{"compound": "O4 Ti1 V1", "space_group": "Cmmm, no. 65", "system": "(1 0 0) face, 12.9 Å thin film", "method": "PBEsol", "work function [eV]": 5.73}
{"compound": "As2 Co1 Ni1", "space_group": "Pnnm, no. 58", "system": "(0 1 0) face, 12.5 Å thin film", "method": "PBE", "work function [eV]": 4.87}
{"compound": "GaAlN2", "space_group": "R-3m", "system": "(11-20) surface, 7.3 Å film", "method": "PBE", "work function [eV]": 4.62}
{"compound": "ordered Sn0.5Ge0.5", "space_group": "Imm2, no. 44", "system": "(0 1 0) face, H-passivated thin film, t = 14.4 Å", "method": "PBEsol", "remark": "doubtful", "work function [eV]": 4.43}
{"compound": "La1 Sr1", "space_group": "P-6m2, no. 187", "system": "(11-20) face, 5.8 Å thin film", "method": "PBEsol", "work function [eV]": 2.61}
{"compound": "Pt1 S2 Se1 Te1 Ti1", "system": "isolated sheet", "method": "r²SCAN", "remark": "doubtful", "work function [eV]": 4.61}
{"compound": "Mo1 Si6 W2", "space_group": "I4/mmm, no. 139", "system": "(1 1 0) face, 9.1 Å thin film", "method": "optB88-vdW", "work function [eV]": 4.51}
{"compound": "IrPd2NiGe2", "space_group": "P-4m2", "system": "(001) surface, 19.3 Å film", "method": "PBEsol", "work function [eV]": 4.78}